First-principles data

- prereaction complex for the ligand exchange InH(CH3)2(g) + BH3(g) → InH2(CH3)(g) + BH2CH3(g), singlet: ωB97X-D3(BJ) In-C internuclear distance for the bond broken in going from reactants to products 2.12 Å, Mayer bond order of the In–C bond broken in the reaction 1.10, B-H internuclear distance for the bond broken in going from reactants to products 1.28 Å, Mayer bond order of the B–H bond broken in the reaction 0.65, In-H bond distance (bond that forms during the reaction) 1.99 Å, Mayer bond index of the In-H bond that the reaction creates 0.30
- the transition state of the gas-phase protolysis In(CH3)3 + (CH3)3CNH2 → In((CH3)3CNH)(CH3)2 + CH4, singlet path: ωB97X-D3(BJ) r_In–C (breaking bond) 2.46 Å, MBO of the breaking In–C bond 0.50, r_H–N (breaking bond) 1.33 Å, MBO of the breaking H–N bond 0.38, forming In–N bond length 2.19 Å, MBO of the forming In–N bond 0.50